HSE06 run on bixbyite In2O3 [Ia-3], Fe on In's site, charge 0, spin 5/2, on the In site with 6 O at a mean 2.19 Å, about C2 symmetry, nucleus: O with 1 Fe at 2.02 Å and 3 In at 2.21 to 2.24 Å, 2.02 Å from the atom with the most spin, mean of 2 alike finished: net p spin on the atom (in its PAW sphere) = 0.094 electrons
r²SCAN on r²SCAN+rVV10 geometries run on a free-standing (110) film of 6 cation layers cut from tetragonal (P42/nmc) Hf0.5Zr0.5O2, indexed on a 3.6 × 3.6 × 5.2 Å cell, Hf and Zr in alternate planes, 1×2 cell, bare, held to its symmetry (remark: not checked against measurements) finished: energy of the crystal that it was cut from relative to the bulk monoclinic (P21/c) phase = 114.1 meV per cation
harmonic transition-state theory on optB88-vdW//rev-vdW-DF2 run on the reaction SiF2I* → SiFI* + F* on Si-terminated TaSi2(10-12) (remark: the same calculation in rev-vdW-DF2 missed its lab check on barriers) finished: log10 of the forward rate constant in s⁻¹ (200 °C) = 6.4, log10 of the forward rate constant in s⁻¹ (300 °C) = 7.5, log10 of the forward rate constant in s⁻¹ (400 °C) = 8.3, log10 of the backward rate constant in s⁻¹ (300 °C, per site at unit coverages) = 11.7
r²SCAN+rVV10 run on a-Si3N4 surface bearing 4.3 NH2 groups and 4.3 NH groups per nm², reaction N-H* + SiH3Cl → N-SiH3* + HCl, 1.16 nm² surface unit cell (remark: this method missed its lab check on barriers; its edge-sharing tetrahedra may be unusually reactive; one patch of a glass that a learned potential made; the slab has a lower form) finished: activation barrier (from the adsorbed state) = 0.68 eV, transition-state energy (relative to the separated reactants) = -0.18 eV
r²SCAN+rVV10 run on freestanding HfO2 membrane with (101) faces and 5 cation layers, derived from the tetragonal P42/nmc polymorph, indexing cell: 3.6 × 3.6 × 5.2 Å, surface substitution: 3 O by 2 N, substitutions per face: 1 per 45 Å² cell (remark: not checked against measurements) finished: energy of the crystal that it was cut from relative to the bulk monoclinic (P21/c) phase = 127.8 meV per cation
HISS run on oxygen-vacancy–hydrogen complex near the interface of an amorphous Al2O3 film on amorphous InGa3Zn2O8, in the amorphous Al2O3, 1.2 Å away from interface 1 (remark: one site in one model; one charge is only metastable; the same calculation in HSE06 missed its lab check) finished: transition level above valence band of amorphous InGa3Zn2O8 (+1/0) = 5.38 eV, transition level above valence band of amorphous InGa3Zn2O8 (+1/-1) = 4.74 eV, transition level above valence band of amorphous InGa3Zn2O8 (0/-1) = 4.10 eV
ωB97M-V/C-PCM//B3LYP-D4 run on the aqueous cleavage of the Si-H bond of Si(SiH3)(CH3)(OH)-H (a cluster model of silicon with carbon) by water, 3 further explicit waters, in pure water, an alternative to the lowest path found, associative path (remark: this method missed its lab check) finished: Gibbs energy barrier at 25 °C (largest rise from the reactants or any minimum reached first) = 135.3 kJ/mol
PBE0-D3(BJ)//ωB97X-D3(BJ) run on Ti(NH2)3 + Cl channel of gas-phase TiCl(NH2)3 dissociation (remark: not checked against measurements) finished: bond dissociation energy at 0 K = 4.47 eV
optB88-vdW//r²SCAN+rVV10 run on amorphous SiO2 with 4.1 OH per nm², carrying the product of O-H* + Ru(tmm)(CO)3 → O-Ru(CO)3(tmm·H)*, reaction Ru(CO)3(tmm·H)* + H2 → Ru(CO)2(tmm·H)(H2)* + CO, 1.45 nm² cell (remark: not checked against measurements; a lower path may exist; one patch of a glass that a learned potential made; the ligand could probably leave far faster unaided; the slab has a lower form) finished: activation barrier (from the adsorbed state) = 1.46 eV, transition-state energy (relative to the separated reactants) = 1.34 eV
r²SCAN+rVV10 run on BaCeO3 with the ilmenite structure, R-3, cell relaxed at zero pressure (remark: not checked against measurements; the ilmenite-type cell's phonons weren't tested) finished: mean bond length of Ba = 2.693 Å, effective coordination number of Ba = 5.8, mean bond length of Ce = 2.265 Å, effective coordination number of Ce = 6
ωB97M-V//ωB97X-D3(BJ) run on gas-phase dissociation HfCl3(dmp)⁺ → HfCl2(dmp) + Cl⁺, dmp: 3-dimethylaminopropyl (remark: not checked against measurements) finished: dissociation energy at 0 K = 10.36 eV
PBEsol run on Si(100)-(2×1) surface made up of H–Si–Si–OH dimers with all OH groups on one side of the row, band of the O-H stretch of OH bonded to Si (3 modes per cell) at the reacting site before the step O-H* + HfCl4 → O-HfCl3* + HCl, 1.2 nm² supercell finished: mean length of the stretching bonds = 0.974 Å
ωB97M-V//ωB97X-D3(BJ) run on gas-phase ion-pair formation e⁻ + AlMe(dmae) → Al(dmae)⁺ + CH3⁻ + e⁻, dmae: 2-dimethylaminoethoxo (remark: not checked against measurements) finished: thermochemical threshold energy at 0 K = 8.49 eV
r²SCAN on r²SCAN+rVV10 geometries run on pristine α-Al2O3(0001), B atom (in BCl2; bonded to 2 Cl, and to 2 O of the surface) of reacted BCl3 (split into BCl2 (on Al and O) and Cl (on Al)), at a coverage of 0.73/nm² (remark: other products may be lower) finished: Bader charge of B (ground state) = 2.20 e, Bader charge of B (with the core hole, counting its charge) = 1.42 e, adsorbate's gain of Bader electrons with the core hole (which overstates the charge transfer) = 0.81
r2SCAN run on columbium (Nb), Sb at a substitutional site (remark: the same calculation in PBEsol missed its lab check) finished: isotropic principal value of the elastic dipole (positive if it expands the crystal) = 2.7 eV
LAK on r²SCAN geometries run on low-density non-crystalline InGaZnO4 (mass density 5.53 g/cm³), O atom (bonded to 4 In; 3.09 Å from the defect) at an O vacancy holding one H (charge -1; as H on metal; the missing O was bonded to 2 In and 1 Ga; nearest metals Ga at 2.0 Å, In at 2.6 Å, In at 2.9 Å, Ga at 2.9 Å and Zn at 3.3 Å) (remark: such values missed their lab check; a learned potential made the glass; metals trap two of the electrons, and in HSE06 such forms are almost never as stable as charge +1) finished: quadrupole coupling C_Q of ¹⁷O = -2.13 MHz